DFT results

cubic elemental rhodium (No. 225), under uniaxial compression along [111], all other stress components relaxed / DFT (r2SCAN) (remark: run without spin, though a magnetic state lies lower at the highest stress) / d(Rh–Rh) of the most stretched bond at a compressive strain of 10% 2.778 angstrom